{"compound": "MoCrRb2N4", "space_group": "No. 146", "method": "r2SCAN meta-GGA", "nearest neighbours (Cr–N) [Å]": 1.80, "nearest neighbours (Mo–N) [Å]": 1.85, "nearest neighbours (Rb–N) [Å]": 3.10}
{"compound": "CrNbSi", "space_group": "No. 62", "method": "r2SCAN meta-GGA", "nearest neighbours (Cr–Si) [Å]": 2.44, "nearest neighbours (Nb–Si) [Å]": 2.62}
{"compound": "PuLi5Se4", "space_group": "No. 71", "method": "r2SCAN meta-GGA", "nearest neighbours (Li–Se) [Å]": 2.56, "nearest neighbours (Pu–Se) [Å]": 2.89}
{"compound": "Sc4GaO", "space_group": "Cmcm", "method": "r2SCAN meta-GGA", "nearest neighbours (Sc–O) [Å]": 2.12, "nearest neighbours (Sc–Ga) [Å]": 3.02}
{"compound": "MoTiSr2O6", "space_group": "No. 12", "method": "r²SCAN+U", "nearest neighbours (Ti–O) [Å]": 1.95, "nearest neighbours (Mo–O) [Å]": 2.00, "nearest neighbours (Sr–O) [Å]": 2.55}
{"compound": "RuN3H6OCl3", "space_group": "No. 14", "method": "r²SCAN+rVV10", "nearest neighbours (N–H) [Å]": 1.02, "nearest neighbours (O–N) [Å]": 1.14, "nearest neighbours (Ru–N) [Å]": 1.72, "nearest neighbours (H–Cl) [Å]": 2.24, "nearest neighbours (Ru–Cl) [Å]": 2.36}
{"compound": "C17H14ClCuN5O2", "space_group": "P-1", "method": "r²SCAN+rVV10", "nearest neighbours (Cu–N) [Å]": 1.95, "nearest neighbours (Cu–Cl) [Å]": 2.25}
{"compound": "AlFeSr2O5", "space_group": "No. 36", "method": "r²SCAN+U", "nearest neighbours (Al–O) [Å]": 1.74, "nearest neighbours (Fe–O) [Å]": 1.87, "nearest neighbours (Sr–O) [Å]": 2.49}
{"compound": "Cs2Mo2O7 (caesium dimolybdate)", "space_group": "No. 12", "method": "r²SCAN+rVV10", "nearest neighbours (Mo–O) [Å]": 1.73, "nearest neighbours (Cs–O) [Å]": 2.97}
{"compound": "Ga2La2Ge", "space_group": "No. 63", "method": "r2SCAN meta-GGA", "nearest neighbours (Ga–Ga) [Å]": 2.48, "nearest neighbours (Ga–Ge) [Å]": 2.58, "nearest neighbours (La–Ge) [Å]": 3.19, "nearest neighbours (La–Ga) [Å]": 3.22}
{"compound": "Ni3MnLa2P4", "space_group": "No. 115", "method": "r2SCAN meta-GGA", "nearest neighbours (Ni–P) [Å]": 2.28, "nearest neighbours (Mn–P) [Å]": 2.43, "nearest neighbours (La–P) [Å]": 3.06}
{"compound": "WTa15", "space_group": "No. 221", "method": "r2SCAN meta-GGA", "nearest neighbours (Ta–W) [Å]": 2.82, "nearest neighbours (Ta–Ta) [Å]": 2.84}
{"compound": "NpAcK2O6", "space_group": "No. 14", "method": "r2SCAN meta-GGA", "nearest neighbours (Np–O) [Å]": 2.02, "nearest neighbours (Ac–O) [Å]": 2.47, "nearest neighbours (K–O) [Å]": 2.78}
{"compound": "Al2Ir2CoTi2Li", "space_group": "No. 115", "method": "r2SCAN meta-GGA", "nearest neighbours (Ti–Co) [Å]": 2.60, "nearest neighbours (Ti–Ir) [Å]": 2.60, "nearest neighbours (Co–Al) [Å]": 2.61, "nearest neighbours (Ir–Al) [Å]": 2.61, "nearest neighbours (Li–Al) [Å]": 2.62}
{"compound": "NiFeP6", "space_group": "No. 12", "method": "r2SCAN meta-GGA", "nearest neighbours (Fe–P) [Å]": 2.19, "nearest neighbours (P–P) [Å]": 2.24, "nearest neighbours (Ni–P) [Å]": 2.25}
{"compound": "NpGaSrO6", "space_group": "No. 163", "method": "r2SCAN meta-GGA", "nearest neighbours (Ga–O) [Å]": 1.99, "nearest neighbours (Np–O) [Å]": 2.02, "nearest neighbours (Sr–O) [Å]": 2.53}
{"compound": "NbFe4Rh", "space_group": "F-43m", "method": "r2SCAN meta-GGA", "nearest neighbours (Fe–Fe) [Å]": 2.40, "nearest neighbours (Fe–Rh) [Å]": 2.82, "nearest neighbours (Nb–Fe) [Å]": 2.82}
{"compound": "Rb2BeSiTe4", "space_group": "Fddd", "method": "r²SCAN+rVV10", "nearest neighbours (Be–Te) [Å]": 2.48, "nearest neighbours (Si–Te) [Å]": 2.50, "nearest neighbours (Rb–Te) [Å]": 3.82}
{"compound": "Cs2LiIn3F12", "space_group": "R-3m", "method": "r2SCAN meta-GGA", "nearest neighbours (In–F) [Å]": 2.01, "nearest neighbours (Li–F) [Å]": 2.04, "nearest neighbours (Cs–F) [Å]": 3.21}
{"compound": "BaAs2F8", "space_group": "No. 12", "method": "r²SCAN+rVV10", "nearest neighbours (As–F) [Å]": 1.77, "nearest neighbours (Ba–F) [Å]": 2.88}
{"compound": "C10H11NO2S", "space_group": "No. 2", "method": "r²SCAN+rVV10", "nearest neighbours (H–N) [Å]": 1.02, "nearest neighbours (C–H) [Å]": 1.08, "nearest neighbours (C–O) [Å]": 1.23, "nearest neighbours (C–N) [Å]": 1.35, "nearest neighbours (C–C) [Å]": 1.38, "nearest neighbours (C–S) [Å]": 1.67}
{"compound": "AcMgRbBr6", "space_group": "No. 163", "method": "r²SCAN+rVV10", "nearest neighbours (Mg–Br) [Å]": 2.69, "nearest neighbours (Ac–Br) [Å]": 3.04, "nearest neighbours (Rb–Br) [Å]": 3.37}
{"compound": "Ir6Rh2Fe3", "space_group": "No. 2", "method": "r2SCAN meta-GGA", "nearest neighbours (Fe–Ir) [Å]": 2.63, "nearest neighbours (Fe–Rh) [Å]": 2.65, "nearest neighbours (Ir–Ir) [Å]": 2.65}
{"compound": "Ba3Cu2Ga3", "space_group": "C2/m", "method": "r2SCAN meta-GGA", "nearest neighbours (Cu–Ga) [Å]": 2.44, "nearest neighbours (Ba–Cu) [Å]": 3.13, "nearest neighbours (Ba–Ga) [Å]": 3.46}
{"compound": "In6PtCa2", "space_group": "No. 164", "method": "r2SCAN meta-GGA", "nearest neighbours (Pt–In) [Å]": 2.75, "nearest neighbours (Ca–In) [Å]": 3.37}
{"compound": "RhCuCsF6", "space_group": "No. 74", "method": "r2SCAN meta-GGA", "nearest neighbours (Cu–F) [Å]": 1.88, "nearest neighbours (Rh–F) [Å]": 1.97, "nearest neighbours (Cs–F) [Å]": 3.06}
{"compound": "Fe3Tl6Br14", "space_group": "No. 1", "method": "r²SCAN+U+rVV10", "nearest neighbours (Fe–Br) [Å]": 2.34, "nearest neighbours (Tl–Br) [Å]": 3.12}
{"compound": "NbSrO3", "space_group": "No. 127", "method": "r2SCAN meta-GGA", "nearest neighbours (Nb–O) [Å]": 2.02, "nearest neighbours (Sr–O) [Å]": 2.69}
{"compound": "HfTlRbBr6", "space_group": "No. 163", "method": "r²SCAN+rVV10", "nearest neighbours (Hf–Br) [Å]": 2.61, "nearest neighbours (Tl–Br) [Å]": 3.29, "nearest neighbours (Rb–Br) [Å]": 3.37}
{"compound": "WLaRaKO6", "space_group": "No. 216", "method": "r2SCAN meta-GGA", "nearest neighbours (W–O) [Å]": 1.93, "nearest neighbours (La–O) [Å]": 2.39, "nearest neighbours (K–O) [Å]": 3.06, "nearest neighbours (Ra–O) [Å]": 3.06}
{"compound": "Sn2Pd9Ba3", "space_group": "No. 71", "method": "r2SCAN meta-GGA", "nearest neighbours (Pd–Sn) [Å]": 2.66, "nearest neighbours (Pd–Pd) [Å]": 2.67, "nearest neighbours (Ba–Pd) [Å]": 3.15}
{"compound": "Mg2Na2AsP", "space_group": "No. 99", "method": "r2SCAN meta-GGA", "nearest neighbours (Mg–P) [Å]": 2.61, "nearest neighbours (Mg–As) [Å]": 2.66, "nearest neighbours (Na–As) [Å]": 2.93, "nearest neighbours (Na–P) [Å]": 2.93}